| crystal | case | theory | remark | result |
|---|---|---|---|---|
| [TeO(H3SiO4)(OH)4]⁻ anion in water | octahedral, singlet, ligand bound by 1 O, protonated at O ×3; ligand, in any protonation state: silicate | ωB97M-V/SMD//B3LYP-D4 with no outer waters | - | Te–ligand Wiberg bond order (O donor) 0.49; Wiberg bond index (WBI) of the Te–oxo bond 0.88; minimum tellurium–hydroxide Wiberg bond index 0.56; largest Te–hydroxide Wiberg bond order 0.58 |
| isolated Rb⁰–I⁰ atom pair | lowest-energy state found, with respect to the isolated atoms | scalar-relativistic r2SCAN | not checked against measurements | interaction energy at a separation of 1.3 Å 86.59 eV; interaction energy at a separation of 1.4 Å 61.46 eV; interaction energy at a separation of 1.5 Å 43.85 eV; interaction energy at a separation of 1.6 Å 31.56 eV; interaction energy at a separation of 1.8 Å 16.11 eV; interaction energy at a separation of 2 Å 7.200 eV |
| model SiOCH: methylated a-SiO2, 2.8 Si-CH3 nm⁻², 1.4 OH nm⁻² | 1-octanethiol adsorbed, slab cell with a surface area of 2.90 nm² | transition-state theory on optB88-vdW//r2SCAN+rVV10 | not checked against measurements; one patch of a glass that a learned potential made; the slab may have a lower form | kB T² d ln k_des/dT for molecular desorption at 250 °C 1.03 eV; log10(k_des/s⁻¹) for molecular desorption at 150 °C 6.5; log10(k_des/s⁻¹) for molecular desorption at 250 °C 8.8; log10(k_des/s⁻¹) for molecular desorption at 350 °C 10.4; log10(k_des/s⁻¹) for molecular desorption at 450 °C 11.5 |
| amorphous InZnO_x (In/Zn = 1/1) | Zn atom (neighbours O at 1.89, 1.93 and 1.99 Å; H at 1.66 Å; nearest metal Zn at 2.95 Å; 1.66 Å from the defect) at interstitial H (charge -1; as H on metal; nearest metals Zn at 1.7 Å, In at 1.9 Å, Zn at 2.5 Å, Zn at 3.2 Å and In at 3.3 Å) | HSE06 on r2SCAN geometries | such values missed their lab check; a learned potential made the glass; usually not the lowest form at this charge | ⁶⁷Zn NQCC (C_Q) 20.8 MHz; quadrupolar asymmetry parameter ηQ 0.47 |
| amorphous phase of In-Ga-Zn-O with 4:1:1 cation stoichiometry | O atom (bonded to 2 In and 1 Ga at 1.84 to 2.18 Å), defect-free, melt-quenched sample 3 | LAK on r2SCAN geometries | such values missed their lab check; a learned potential made the glass | ¹⁷O C_Q 5.86 MHz |
| Si(OEt)4 adsorbed on bare NiAl(110) | intact molecule, surface coverage 1.08 nm^-2 | r2SCAN+rVV10 | this method missed its lab check; partly dissociated, with a bond stretched by over 18% | electronic adsorption energy ΔE_ads, exothermic negative -1.57 eV |
| SiCl4 adsorbed on the Mo (110) facet | - | detailed balance with unit sticking on rev-vdW-DF2 | this method missed its lab check on binding energies | common logarithm of the desorption rate coefficient k_des in s⁻¹ at 200 °C 9.3; common logarithm of the desorption rate coefficient k_des in s⁻¹ at 300 °C 10.3; common logarithm of the desorption rate coefficient k_des in s⁻¹ at 400 °C 11.0 |
| gaseous SiCl2(NEtMe) | name: dichloro(ethylmethylamido)silicon | B2GP-PLYP-D3(BJ)//ωB97X-D3(BJ) | not checked against measurements | vertical ionization potential 7.61 eV; ionization energy (adiabatic) 6.52 eV; vertical electron affinity EA_v 1.07 eV; AEA 2.20 eV; first VDE of the corresponding monoanion 3.19 eV |